Relaxed structures from a DFT study of rock-salt MgO with 4 Be for Mg in 16 formula units; one quasi-random cell, (111) film clamped to the lattice of VN

They can include metastable forms, forms that only their symmetry keeps from distorting, and reference structures, such as a clean host or a free molecule. Many lattices were held, and may come from another functional. Learned potentials proposed many of the starting structures, and made any amorphous part.

A crystal, started in the rock salt structure (4 Be, 12 Mg and 16 O atoms), loosely relaxed in PBEsol while clamped as a (111) film:
32
Lattice="4.1783 4.1884 4.1466 4.1986 4.2061 -4.1424 -4.0063 4.0199 -4.1502" pbc="T T T"
O 0.313 8.25 -6.373
O -1.768 6.146 -6.238
Be 1.869 7.867 -6.015
O 2.203 8.27 -4.498
O 0.125 6.131 -4.325
Mg 2.286 6.249 -4.16
Mg 0.215 8.241 -4.199
Mg 2.293 10.278 -4.21
Mg 0.057 4.088 -4.116
O 2.401 4.2 -4.107
Be 4.165 12.024 -3.779
O 0.32 8.237 -2.187
O -1.901 2.138 -2.094
O 0.24 4.168 -2.136
Mg 2.217 4.187 -2.054
Mg 0.082 6.15 -2.129
O 2.187 6.393 -2.091
Mg 4.296 6.366 -2.13
O 4.363 8.47 -2.065
Mg 0.151 2.103 -2.043
Be 3.893 9.925 -1.756
Be 1.775 7.935 -1.667
O 2.162 8.246 -0.175
Mg 2.027 2.065 0.047
O 0.073 2.205 -0.007
Mg 0.077 4.196 -0.04
O 2.202 4.233 -0.029
O 0.139 6.271 -0.049
O 4.271 6.284 -0.04
Mg 2.181 6.248 0.059
O 2.119 2.252 2.037
Mg 2.215 4.259 2.079

A crystal, started in the rock salt structure (4 Be, 12 Mg and 16 O atoms), loosely relaxed in PBEsol while clamped as a (111) film:
32
Lattice="4.0581 4.2641 4.424 4.1586 4.2313 -4.0499 -3.9663 3.9947 -4.2427" pbc="T T T"
Be 1.597 7.799 -6.547
O -1.725 6.143 -6.235
Mg 0.029 4.181 -4.07
O 2.461 4.27 -4.098
Mg -1.839 6.135 -4.071
Mg 2.143 6.275 -4.11
Mg 0.189 8.237 -4.06
O -2.197 4.036 -3.982
O 0.155 6.181 -3.928
O 2.177 8.286 -3.69
O 4.201 10.267 -3.73
Be 1.896 7.981 -2.154
Be 3.769 9.914 -2.188
O -1.939 2.147 -2.12
Mg 0.156 2.16 -2.094
O 0.272 4.145 -2.007
Mg 2.3 4.188 -2.012
Mg 0.072 6.131 -1.899
O 2.158 6.403 -1.858
O 4.256 4.373 -1.777
Mg 4.237 6.377 -1.83
O 6.228 6.543 -1.767
O 0.316 8.326 -1.758
Mg 6.24 8.545 -1.753
O 4.18 8.466 -1.741
Be 0.079 0.361 -0.255
O 0.071 2.031 0.018
Mg 0.057 4.062 0.012
O 2.14 4.228 0.194
Mg 2.074 6.265 0.189
Mg 6.187 6.407 0.245
O 4.158 6.396 0.285

A crystal, started in the rock salt structure (4 Be, 12 Mg and 16 O atoms), relaxed in PBEsol while clamped as a (111) film:
32
Lattice="4.1937 4.1481 4.2793 4.2038 4.1927 -4.0982 -4.0115 4.0333 -4.1945" pbc="T T T"
Be 0.625 6.731 -6.671
O 0.232 8.103 -6.125
O 2.256 10.121 -6.092
Be 2.488 8.519 -5.754
O 2.27 8.228 -4.19
Mg 0.035 4.107 -4.099
Mg -1.88 6.104 -4.099
Mg 2.133 6.125 -4.066
Mg 0.209 8.126 -4.052
O 0.103 6.126 -3.964
Mg 4.279 8.254 -3.968
O 4.382 10.398 -3.895
Mg 2.215 4.019 -2.062
O -0.113 4.063 -1.978
O 2.172 6.008 -2.011
Mg 4.191 6.076 -1.992
Mg 0.18 6.175 -1.957
O 4.153 8.147 -1.961
O 2.209 10.158 -1.96
O 6.259 10.374 -1.979
Mg 6.224 8.312 -1.87
Be 2.683 8.663 -1.726
Be 0.542 8.452 -0.387
O 2.161 8.239 -0.223
O 0.039 1.838 -0.012
Mg 2.205 6.155 -0.017
O 2.088 4.063 0.108
O 4.2 6.166 0.14
Mg 6.297 6.26 0.217
O 6.204 8.235 0.165
Mg 4.126 6.19 2.173
O 4.066 4.158 2.303
